First-principles data

r2SCAN predicts that a F_O-H_i pair in alpha-quartz silica [P3_221] (N↑ − N↓ equivalent to 1 μB at q = +1 and 0 μB at q = 0) (remark: one charge is never the lowest (negative U); one vibration describes it poorly; from an extrapolated curve; such values missed their lab check) has a Huang Rhys factor (charge +1, from the geometry of charge 0) of 41.
HISS gives a C_N-H_i pair in beta-silicon nitride [P6_3/m] (N site, CN = 3 (Si), d_avg = 1.73 Å, M = 0 μB (q = +2), 1 μB (q = +1), metastable at q = +1) (remark: one charge is never the lowest (negative U); the pair isn't bound at some charges; one vibration describes it poorly; such values missed their lab check) a Huang Rhys factor (charge +2, from the geometry of charge +1) of 21, an effective phonon energy (charge +2, along the +2/+1 configuration coordinate) of 73 meV, a Huang Rhys factor (charge +1, from the geometry of charge +2) of 74, an effective phonon energy (charge +1, along the +2/+1 configuration coordinate) of 49 meV and an emission width at 0 K (electron capture at charge +2) of 0.81 eV.